With HSEsol, we obtain for the V-Fe compound V2Fe (P-3m1) (at 2.5 GPa) (remark: without LO-TO splitting) an ω_max(Γ) of 340 cm-1.
Calculations on Sr2Ru4Si2AsP (Amm2) with DFT (r2SCAN) (remark: without LO-TO splitting) yield an ω_max(Γ) of 404 cm-1.
With DFT (PBEsol), we obtain for HgMn3STe3 (Amm2) (remark: not the ground state; without LO-TO splitting) an ω_max(Γ) of 301 cm-1.
With hybrid DFT (HSE06), we obtain for Hg8SeTe7 (P3m1) (remark: without LO-TO splitting) an ω_max(Γ) of 162 cm-1.
Calculations on Ti2SiGeO8 (I-4m2) (using the Hf2SiGeO8 cell parameters) with DFT (r2SCAN) (remark: without LO-TO splitting) yield an ω_max(Γ) of 890 cm-1.
With DFT (r2SCAN), we obtain for L12 PtNi3 (Pm-3m) (+0.5% biaxial strain in the (001) plane) (remark: without LO-TO splitting) an ω_max(Γ) of 254 cm-1.
With WC, we obtain for 1T-platinum ditelluride (remark: without LO-TO splitting) an ω_max(Γ) of 173 cm-1.
Calculations on LaAlBr6 (lanthanum aluminum bromide) (Fm-3m) with AM05 (remark: without LO-TO splitting) yield an ω_max(Γ) of 268 cm-1.